Computed values

crystal & symmetry & method & calculated energy band gap [eV] \\
\hline
barium hexafluoroiridate(IV) & R$\bar{3}$, rhombohedral & r2SCAN & 0.58 \\